DFT results

According to PBEsol, NbCs₃SeTe₃ (R3m, #160) has a conduction-band effective mass of 1.01 m_e.